Calculated properties

Q: What does one-shot HSE06 on r²SCAN+rVV10 orbitals and geometries give for a vacuum-separated ZrO2 (110) slab containing 4 cation planes and constructed from the nonpolar orthorhombic structure (space group Pbcn) (indexing cell 5.0 Å × 5.6 Å × 5.2 Å, H2O uptake of 2 per 39 Å² per side) (remark: not checked against measurements; the Pbcn crystal isn't quite a minimum; it may have no barrier to the lower form; sensitive to the arrangement of H; only metastable; the k-mesh can miss a band edge)?
A: The IP (average of both sides) is 7.39 eV, the E_vac − E_CBM averaged over both faces is 1.46 eV and the theoretical energy band gap (counting any surface states) is 5.93 eV.

Q: What does one-shot HSE06 on r²SCAN+rVV10 orbitals and geometries give for an m-Hf0.5Zr0.5O2 (100) slab in vacuum (P21/c, 5 cation layers) (Hf/Zr/Hf/Zr plane sequence, bare faces) (remark: not checked against measurements; the k-mesh can miss a band edge)?
A: The E_vac − E_VBM at the surface with the higher E_vac is 8.22 eV, the IP (surface with the lower vacuum level) is 7.99 eV, the E_vac − E_CBM at the surface with the higher vacuum level is 3.00 eV, the electron affinity of the surface with the lower vacuum level is 2.77 eV and the theoretical energy band gap (counting any surface states) is 5.22 eV.

Task: estimate the one-shot HSE06 on r²SCAN+rVV10 orbitals and geometries result for an isolated slab with 5 metal-atom layers built from bulk ferroelectric Pca21 HfO2 in the (111) orientation (polar axis [001], coverage of 1 H2O per 45 Å² on each face, with 1 H⁺ per 45 Å² shifted from the positive face to the negative face) (remark: not checked against measurements; sensitive to the arrangement of H; the k-mesh can miss a band edge).
Answer: ionization potential (IP) on the positive-polarization side 7.29 eV, ionisation potential at the negatively polarised face 6.64 eV, EA of the positively polarized surface 1.59 eV, depth of the conduction band minimum below the vacuum level of the negative polar face 0.95 eV and theoretical energy band gap (counting any surface states) 5.69 eV

Q: What does r²SCAN+rVV10 give for a substrate-free ultrathin film of anatase-type TiO2 (parent space group I41/amd, (112) orientation, 3 cation layers) (bare surfaces) (remark: not checked against measurements; the k-mesh can miss a band edge)?
A: The IP (average of both sides) is 8.27 eV, the E_vac − E_CBM averaged over both faces is 5.17 eV and the theoretical energy band gap (counting any surface states) is 3.10 eV.